Calculated properties

Rh3Te3BrCl2 (C2/m) / HSE / computed band gap 1.6 eV
rhombohedral PdGeF6 (R-3) / HSE / computed band gap 4.3 eV